{"compound": "RbLiBe₂F₆", "space_group": "P1", "method": "r2SCAN+rVV10", "computed bandgap [eV]": 8.0}
{"compound": "ZrSe₂Cl₂", "space_group": "C2/m", "method": "hybrid DFT (HSE06)", "computed bandgap [eV]": 1.7}
{"compound": "ScGaAl2", "space_group": "P4/mmm", "method": "DFT (PBE)", "computed bandgap [eV]": 0.0}
{"compound": "Ni3InAs", "space_group": "P-6m2", "method": "DFT (r2SCAN)", "computed bandgap [eV]": 0.0}